Y4NiCu3 (space group P4/mmm) | r²SCAN | calculated density: 6.173 g/cm³ | ⟨d_NN⟩: 2.967 Å | length of lattice vector a: 3.434 Å | lattice parameter c: 13.80 Å | mean first-shell distance at the Y site: 3.100 Å